Q: What does PBEsol give for Y₂AlInN₄ (Pmm2) (remark: doubtful: the cell and its end members may not have kept one structure)?
A: The energy of mixing ΔE_mix (reference states: Y₃InN₄ and Al₃InN₄, both in space group Pmmm) is 95.84 meV per atom.